First-principles data

* tetragonal AuNiPd2 (space group P4/mmm), (110) facet, film thickness 7.9 Å: HSE12 (remark: doubtful: the cells may be in different spin or electronic states, so their differences needn't come from the stated change) workfunction 4.79 eV
* tetragonal TaZr4N4 (space group I4/m), (001) facet, film thickness 6.9 Å: HISS (remark: doubtful: it includes the strain energy of another functional's geometry) γ_surf 1.80 J m⁻²
* hexagonal ZnCu3Ca2 (space group P63/mmc), (10-10) facet, film thickness 4.6 Å: hybrid DFT (HSE06) workfunction 2.57 eV
* orthorhombic LiB6C (space group Amm2), Be at the Li position (BeLi), 1 out of 8: hybrid DFT (HSE06) (remark: doubtful) net μ_spin per cell 0.500 μ_B, largest on-site spin moment 0.085 μ_B
* orthorhombic ZnLa2Ca (space group Immm), (001) facet, film thickness 12.3 Å: DFT (r2SCAN) workfunction 2.55 eV
* monoclinic NiPt2Fe3 (space group C2/m): hybrid DFT (HSE06) (remark: doubtful: it includes the strain energy of another functional's geometry) ΔHf -0.33 eV per atom
* cubic CoSe2 (space group Fd-3m), (001) facet, film thickness 4.8 Å: DFT (LDA) workfunction 4.96 eV
* rhombohedral Mo5Ta2 (space group R-3m), (10-11) facet, film thickness 3.8 Å: HSE12s calculated bandgap energy 0.00 eV